DFT results

Within HSE06, V_O with added S near the a-Al₂O₃/a-InGa₃Zn₂O₈ interface (0.7 Å deep in a-Al₂O₃, measured from interface 1) (remark: one site in one model; a lower structure may be missing; includes a wider rearrangement of the stack; an unsure charge correction; its depth differs with its charge; not checked against measurements) is found to have a sulfur binding energy (positive when bound, relative to the free atom) for a charge-conserving reaction at q = +2 of 3.03 eV and a sulfur binding energy (positive when bound, relative to the free atom) for a midgap Fermi level in amorphous InGa₃Zn₂O₈ of 3.03 eV.

Within r2SCAN ΔSCF on r2SCAN+rVV10 geometries, an F atom (in C2F3O2; bonded to C; one of 3 alike) of reacted CF3COOH (split into C2F3O2 (on Al) and H (on O)) on amorphous Al2O3 with 7.2 OH per nm² (coverage 0.90 per nm²) (remark: its lab check passed, but had no case like this; one small patch, and a learned potential made the glass; the surface is metastable, as it has a lower form; other products may be lower) is found to have an E_B(F 1s) (adsorbate-free surface E_vac = 0, calibrated to one experimental line) of 693.52 eV.

Within CCSD(T)//ωB97X-D3(BJ), gaseous ZnF2 (name: zinc difluoride) is found to have a vertical ionisation energy (VIE) of 13.98 eV.

Within RPBE//rev-vdW-DF2, MoH2(cyclo[CCHCHCHCH])Cp adsorbed on Mo(321) (remark: the same calculation in rev-vdW-DF2 missed its lab check; some starts fell apart, so it may be short-lived) is found to have a formation energy E_f with respect to solid molybdenum and gaseous CH₄ and H₂ of 10.72 eV.

N-site F complexed with Ga-site Li (FN–LiGa) in GaN (gallium nitride) (lowest-energy structure taken separately for each charge) was studied in HSE06 (remark: not checked against measurements), where its hydrostatic strain-induced shift in formation energy for charge state q = 0 at ΔV/V = -1.5% equals 72 meV, its hydrostatic strain-induced shift in formation energy for charge state q = 0 at ΔV/V = +1.5% equals -81 meV, its change in defect formation energy at -2% biaxial strain in the (001) plane for charge state 0 equals 125 meV, its change in defect formation energy at +2% biaxial strain in the (001) plane for charge state 0 equals -223 meV, its formation energy at -1% strain under [100] uniaxial stress relative to the unstrained crystal, charge state 0, energetically most favourable orientation equals 25 meV and its formation energy at +1% strain under [100] uniaxial stress relative to the unstrained crystal, charge state 0, energetically most favourable orientation equals -36 meV.

Si₃Ge:In (P-4m2, [In] = 7.5×10²⁰ cm⁻³, 6.25% of Ge sites) (ordered alloy supercell, periodic charge-neutral doping, pristine r2SCAN lattice constants, SOC not included) was studied in HSE06 on r2SCAN geometries (remark: not checked against measurements), where its free-hole density normalized to the dopant density (p/N_dop) equals 1 and its calculated forbidden energy gap of the dopant-free host equals 0.908 eV.

Within PBEsol on r2SCAN+rVV10 geometries, Ruddlesden-Popper Sr₂TiO₄ with 1 Sr replaced by Ba per 4 formula units (sp. gr. P4mm, zero external stress, indexed on the ideal Ruddlesden-Popper cell, b ≥ a) (remark: this method missed its lab check) is found to have an ion-clamped dielectric constant in the a direction of 5.17, an electronic dielectric constant ε_∞ along b of 5.17 and an optical-frequency dielectric constant for E ∥ c of 4.85.

Within optB88-vdW//rev-vdW-DF2, the reaction RhCp(CO)2* → Rh(CO)2* + (Cp)* on Rh(111) precovered with 10.2 O per nm² (1.57 nm² cell) (remark: the same calculation in rev-vdW-DF2 missed its lab check on clean surfaces' barriers; the barrier may be far too high, as the path may not begin at the reactant's lowest pose; DFT didn't follow the whole path; the clean surface's value is doubtful; it binds differently on the clean surface) is found to have a ΔΔE_TS (covered − clean, each vs. gas phase) of 3.14 eV.

the reaction Al(CH3)2(Cp)* → Al(CH3)(Cp)* + CH3* on Al-terminated Al3Ti(110) was studied in r2SCAN+rVV10//rev-vdW-DF2 (remark: the same calculation in rev-vdW-DF2 missed its lab check; no saddle was found on the path; a reactant or product has no intact minimum), where its E_max(proposed path) − E(gas-phase reactant) equals -1.33 eV.

A Ga atom (bonded to 5 O and 1 H; to 4 O without the defect; 1.70 Å from the defect) at an O vacancy holding one H (charge -1; as H on metal; the missing O was bonded to 3 Ga; nearest metals Ga at 1.3 Å, Ga at 2.0 Å, Ga at 2.4 Å, Ga at 3.0 Å and Ga at 3.5 Å) in a-GaZnO (Ga:Zn = 5:1) was studied in r2SCAN (remark: not checked against measurements; a learned potential made the glass; metals trap two of the electrons, and in HSE06 such forms are almost never as stable as charge +1; without the cell's charged background, about 0.2 eV higher per unit of positive charge; with the core hole its sign may differ), where its initial-state Ga 1s core-level shift (CLS) from the mean Ga binding energy in the defect-free film equals -0.27 eV and its initial-state chemical shift of the Ga 1s XPS binding energy from the same atom's defect-free value equals -0.40 eV.

Within HISS, an O vacancy (VO) in hexagonal lanthanum oxide (6-fold La-coordinated O site, mean distance 2.73 Å, total magnetic moment 1 μB for q = +1 and 0 μB for q = 0) (remark: such barriers missed their lab check, and real ones can be far lower) is found to have a classical activation energy for electron capture at charge +1, from the CC diagram of 0.10 eV and an activation barrier for capture of an electron at charge +1, Marcus model of 0.10 eV.

Within r2SCAN+rVV10, tricarbonyl(1,3-cyclohexadiene)ruthenium adsorbed on a full inhibitor layer of ethanol (bound by EtOH → C2H5O* + ½ H2; 5.7 per nm²), less one molecule per cell, on bare Ru(0001) (1.57 nm² cell) (remark: not checked against measurements; it binds more strongly between the inhibitors) is found to have a molecular E_ads, negative for exothermic adsorption of -0.68 eV.

Within LAK with a full core hole on r2SCAN geometries, the O atom (of those within 4 Å) whose 1s level changes most at an O vacancy (charge 0) in non-crystalline In–Ga–Zn oxide with [In]:[Ga]:[Zn] = 5:1:3 (remark: such values missed their lab check; a learned potential made the glass; some sites may ionize in a larger cell; some sites aren't minima in HSE06) is found to have an O K-edge NEXAFS centroid position over 528–548 eV, highest among 15 sites, after broadening by 1 eV and aligning to the peak measured for ZnO of 538.82 eV, a 1σ scatter in the centre of gravity of the oxygen K-edge absorption among 15 sites of 0.27 eV, a mean change in the oxygen K-edge X-ray absorption onset energy of the same atom on introducing the defect (15 sites) of -0.33 eV, an O K-edge absorption onset shift relative to the same atom without the defect, minimum over 15 sites of -1.10 eV, a ΔE_onset (O K-edge XAS, same atom with defect minus without, max over 15 sites) of 0.14 eV and a SD (1σ) of the shift in O K-edge XANES onset energy over 15 sites of 0.31 eV.

a V_O filled by one H in amorphous In-Zn-O, In:Zn = 1:2 (defect charge state +1, H forming bonds of 1.83 Å with Zn and of 1.95 and 2.16 Å with In, minimum H–O separation 2.72 Å) was studied in r2SCAN (remark: a learned potential made the glass; this method's wavenumbers just missed their lab check), where its ω_max of H (harmonic) equals 1279 cm⁻¹ and its net charge on H by Bader partitioning equals -0.49 e.

Si vacancy in ZrSi (space group Cmcm) was studied in r2SCAN + dilute-defect thermodynamics (remark: not checked against measurements), where its effective energy of formation of the defect at low temperature, stoichiometric crystal equals 2.27 eV.

1H-WS₂ monolayer, free-standing, with two side-by-side S vacancies in the upper S plane and one Sn atom (relaxed adsorption geometry, approach from above) was studied in r2SCAN+rVV10 (remark: this method missed its lab check), where its height relative to the layer mid-plane (negative below) equals 2.35 angstrom.

A surface Co atom (bonded to 7 Si, and to Si of the adsorbate; 0.4 Å below the adsorbate-free surface's top heavy atom) beside reacted SiF4 (split into F3Si (on Co) and F (on Si)) on bare CoSi2(111), ending in a Si-Co-Si trilayer (coverage 0.91 per nm²) was studied in RPBE ΔSCF on r2SCAN+rVV10 geometries (remark: its lab check passed, but had no case like this; other products may be lower), where its cobalt 2p3/2 core-electron binding energy shift (ΔCEBE) from the same level in the substrate equals 0.11 eV.

Within PBE0-D3(BJ)//ωB97X-D3(BJ), the unimolecular gas-phase decomposition of Mo(CO)₂(N₂) to Mo(CO)(N₂) + CO (remark: not checked against measurements; a ground state's spin is unsure) is found to have a ΔE_diss(0 K) of 2.36 eV.

Se-site N (NSe) in cadmoselite (cadmium selenide) was studied in DD-RSH-CAM (remark: spin-orbit coupling matters here, and is left out; a charge may not be stable; a lower state may be missing; this method missed its lab check), where its (+3/+2) CTL above the VBM equals 0.11 eV, its (+3/+2) CTL below the CBM equals 1.99 eV, its (+2/0) CTL above the VBM equals 0.25 eV and its (+2/0) CTL below the CBM equals 1.85 eV.

Within r2SCAN+rVV10, o-HfO₂ (Pca2₁, polar) (pinned to the (001) surface mesh of the polar phase at -1% biaxial strain, own lowest-energy film orientation) (remark: not checked against measurements) is found to have a shortest cell edge in the pseudocubic setting of 4.968 angstrom, a pseudocubic lattice parameter b_pc, with a_pc ≤ b_pc ≤ c_pc of 5.075 angstrom and a longest pseudocubic lattice parameter of 5.179 angstrom.

Within PBE0-D3(BJ)//ωB97X-D3(BJ), the gas-phase dissociation Cu(acac)(C2H4) → Cu(C2H4) + acac (acac: acetylacetonato) (remark: not checked against measurements) is found to have a ΔE_diss(0 K) of 4.65 eV.

Within rev-vdW-DF2, dissociation of adsorbed Al(Me-amd)I2 into adsorbed AlI₂ and adsorbed Me-amd on the Al/Sc-terminated (111) surface of Al₃Sc (Me-amd: N,N'-dimethylacetamidinate) (remark: this method missed its lab check; an adsorbate has partly split; DFT didn't follow the whole path) is found to have a reaction barrier measured from the adsorbed reactant of 0.86 eV.

Within HSE06 (partly with r2SCAN force constants) + T-matrix and Boltzmann transport, Zn-site Ti (TiZn) in ZnO (zinc oxide) ([defect] = 1×10²⁰ cm⁻³, q = +2, ignoring scattering from mobile carriers) (remark: the same calculation in r2SCAN missed its lab check on dopants that give free carriers) is found to have an average phonon-defect scattering rate at 1.5 THz due to the mass difference only of 0.058 ns⁻¹, an average phonon-defect scattering rate at 2 THz due to the mass difference only of 0.19 ns⁻¹, an average phonon-defect scattering rate at 3 THz due to the mass difference only of 2.1 ns⁻¹ and an average phonon-defect scattering rate at 4 THz due to the mass difference only of 5.8 ns⁻¹.

Within r2SCAN, an In atom (bonded to 6 O; 3.21 Å from the defect) at an O vacancy holding two H (charge +2; as one H on metal and a hydroxyl; the missing O was bonded to 1 In, 1 Ga and 2 Zn; nearest metals Ga at 1.8 Å, In at 2.1 Å, Zn at 2.4 Å, Zn at 2.5 Å and In at 3.5 Å) in a-InGaZnO₄ (cooling rate 270 K/ps) (remark: not checked against measurements; a learned potential made the glass; without the cell's charged background, about 0.2 eV higher per unit of positive charge; with the core hole its sign may differ) is found to have an initial-state In 1s core-level shift (CLS) from the mean In binding energy in the defect-free film of -0.02 eV and an initial-state chemical shift of the In 1s XPS binding energy from the same atom's defect-free value of 0.06 eV.